Simulation summary

| compound | space group | system | theory | remark | result |
|---|---|---|---|---|---|
| La4AgZn3 | P4/mmm | Zr substituting for La (next to 4 Ag, 6 La and 4 Zn), 1 in 16 | MVS | - | density of states within about 0.4 eV of the Fermi level 0.904 states/eV per atom |
| VWRh4 | P2/m, No. 10 | - | SOGGA11 | doubtful: it includes the strain energy of another functional's geometry | energy of mixing from WRh2 and VRh2 in the I4/mmm structure -4.135 meV/atom |
| BeCdSe2(100) surface | Pna2_1, No. 33 | slab thickness = 10.1 Å | r2SCAN meta-GGA | - | electron affinity 3.66 eV |
| MgZrAg(101) surface | P4/nmm, No. 129 | slab thickness = 12.6 Å | EAM (force field) | - | surface energy 1.09 J/m² |